- Co at the Σ9 (111)/(-1-15)[1-10] asymmetric tilt grain boundary in fcc Cu, one solute atom per 1.00 nm²: PBEsol (remark: the same calculation in r2SCAN missed its lab check) lowest segregation energy, referenced to a substitutional site in bulk Cu (negative values favour segregation) 0.06 eV